Simulation summary

DFT-HSE06 gives AlB2N3 (P-4m2) (under biaxial strain of +0.5% in the (001) plane) a calculated minimum vertical band gap of 4.665 eV, an energy relative to the unstrained structure of 0.676 meV/atom and an average in-plane stress (tensile positive) of 3.285 GPa.
DFT-HSE06 gives InGaB2N4 (I-42m) (under 4.5 GPa pressure) a calculated minimum vertical band gap of 3.399 eV.
DFT-HSE06 gives NaLiTa2S4 (P-3m1) (under biaxial strain of -1% in the (0001) plane) a calculated minimum vertical band gap of 2.071 eV, an energy relative to the unstrained structure of 2.538 meV/atom and an average in-plane stress (tensile positive) of -2.499 GPa.
As measured, unstrained AgGaTe2 (chalcopyrite, I-42d) has a band gap of 1.35 eV. DFT-HSE06 gives AgGaTe2 (I-42d) (-1.5% [110] uniaxial strain) a calculated minimum vertical band gap of 1.215 eV, an energy relative to the unstrained structure of 1.113 meV/atom and a tension-positive uniaxial stress of -0.770 GPa.
r2SCAN+D3(BJ) predicts that GaB3N2As2 (Imm2) (at the lattice parameters of GaB3N2P2) has a calculated minimum vertical band gap of 1.137 eV.
DD-RSH-CAM gives NaAgF2 (P21/m) (+1% uniaxial strain along [100]) a calculated minimum vertical band gap of 6.144 eV.
DD-r2SCANH gives Zr3GeO8 (C2/m) a calculated minimum vertical band gap of 4.691 eV.
Measurements on unstrained BeO (P63mc) find a band gap of 10.6 eV. evGW0@r2SCAN predicts that bromellite (BeO) (uniaxial [1-100] strain of +2%, laterally clamped) has a calculated minimum vertical band gap of 10.94 eV.
GW (G0W0@HSE06) gives Be3CdZn2Te6 (P3m1) a calculated minimum vertical band gap of 2.678 eV.
DD-RSH-CAM predicts that Li2TiN2 (P-3m1) (-1.2% [1-100] uniaxial strain) has a calculated minimum vertical band gap of 2.985 eV.
r2SCAN+rVV10 gives CaGe3S4 (Pm) (under biaxial strain of +2.4% in the (010) plane) (remark: doubtful: this method may have relaxed the cell to another structure than the given one) a calculated minimum vertical band gap of 0.937 eV.
DFT-HSE06 predicts that GaIn3As3Sb (Cm) has a calculated minimum vertical band gap of 0.387 eV and a directional harmonic mean hole mass ⟨1/mh*⟩⁻¹ of 0.064 m_e.
DD-RSH-CAM predicts that NaMg2AlTe4 (I-42m) (under 1.5 GPa pressure) has a calculated minimum vertical band gap of 3.456 eV.
As measured, ZnSnP2 (chalcopyrite, I-42d) has a band gap of 1.45 eV (300 K, direct, undoped). DFT-PBEsol predicts that ZnSnP2 (P-4m2) (under biaxial strain of +0.8% in the (001) plane) has a calculated minimum vertical band gap of 0.510 eV.
revTPSS predicts that TaNS (R-3m) has a calculated minimum vertical band gap of 0.756 eV.
r2SCANh predicts that LaLu3O6 (Pmn21) (under biaxial strain of -1% in the (100) plane) has a calculated minimum vertical band gap of 3.804 eV.